Calculated properties

ZrNiRhZn (space group F-43m) by r2SCAN meta-GGA => nearest neighbours (Ni–Zn) 2.67 Å, nearest neighbours (Zr–Ni) 2.67 Å, nearest neighbours (Zr–Rh) 2.67 Å
CsYMgCl6 (space group P312) by r2SCAN+rVV10 => mean electron mass 4.00 electron masses